Simulation summary

r²SCAN shifted to the HSE06 gap predicts that Gd6UO12 (R-3) has an energy at which direct absorption first reaches 1 per micrometre of 4.36 eV, a calculated energy difference ΔE (absorption onset minus band gap) of 0.76 eV, an energy at which direct absorption first reaches 10 per micrometre of 5.01 eV, a 589 nm absorption coefficient due to k-conserving transitions of 0.00 per μm and an ideal solar cell efficiency η (thickness L = 0.5 μm, direct absorption) of 0.2 %.
r2SCAN meta-GGA gives SmRhSn intermetallic (P-62m, no. 189) a Rh–Sn nearest-neighbor distance of 2.76 Å and a Sm–Rh nearest-neighbor distance of 3.02 Å.